Pt3Al7 (Im-3m), (111)-oriented surface; r²SCAN; WF: 4.15 eV
Ni21Cd5In9Sb7 (P-6); r²SCAN (remark: the magnetic order is undecided); net magnetization: 0.04 μB/atom
Hg4Cd30Te (C2/m); r2SCAN+rVV10; bulk modulus B0: 50 GPa
KSm2AsS2 (P-3m1); r2SCAN+rVV10 (remark: 4f levels left out); computed bandgap: 0.93 eV